When Ta2Nb9 in C2/m is calculated with r²SCAN, the Im ε_inter at ħω = 3 eV is 19 and the Im ε_inter at ħω = 5 eV is 24.
We ran r²SCAN on monoclinic Y6GeC2S3 in C2/m and found that its Im ε_inter at ħω = 3 eV is 5.6 and its Im ε_inter at ħω = 5 eV is 6.8.
We ran r²SCAN on tetragonal AuPt4Ni in P4/mmm and found that its Im ε_inter at ħω = 3 eV is 11 and its Im ε_inter at ħω = 5 eV is 5.0.
When monoclinic IrRuTe4 in P2/m is calculated with r²SCAN, the Im ε_inter at ħω = 3 eV is 20 and the Im ε_inter at ħω = 5 eV is 9.4.
We ran r²SCAN on hexagonal AlTaHfC in P-6m2 and found that its Im ε_inter at ħω = 3 eV is 14 and its Im ε_inter at ħω = 5 eV is 9.7.
We ran r²SCAN on Ti2Ni2Al in P42/mnm and found that its Im ε_inter at ħω = 0.5 eV is 58, its Im ε_inter at ħω = 0.75 eV is 46, its Im ε_inter at ħω = 1 eV is 52, its Im ε_inter at ħω = 1.25 eV is 37, its Im ε_inter at ħω = 1.5 eV is 30 and its Im ε_inter at ħω = 2 eV is 28.
When CaNiRuAs2 in I-4m2 is calculated with r²SCAN, the Im ε_inter at ħω = 3 eV is 7.7 and the Im ε_inter at ħω = 5 eV is 8.0.
When orthorhombic Pt8Sr2As in Amm2 is calculated with r²SCAN, the Im ε_inter at ħω = 0.5 eV is 79, the Im ε_inter at ħω = 0.75 eV is 53, the Im ε_inter at ħω = 1 eV is 46, the Im ε_inter at ħω = 1.25 eV is 33, the Im ε_inter at ħω = 1.5 eV is 30 and the Im ε_inter at ħω = 2 eV is 22.